## methylated a-SiO2 representing SiOCH, with surface densities of 2.8 nm⁻² for Si-CH3 and 1.4 nm⁻² for OH, bis(2,4-dimethylpentadienyl)ruthenium adsorbed on a full inhibitor layer of (dimethylamino)trimethylsilane (bound by SiMe3(NMe2) + H* → SiC3H9* + C2H7N; 0.7 per nm²), 1.45 nm² supercell
transition-state theory on ωB97M-V//r²SCAN+rVV10 results
remark: not checked against measurements; one patch of a glass that a learned potential made; the slab may have a lower form; with estimated vibrations
log10 of the rate constant of molecular desorption in s⁻¹ (150 °C): 11.4
log10 of the rate constant of molecular desorption in s⁻¹ (250 °C): 12.8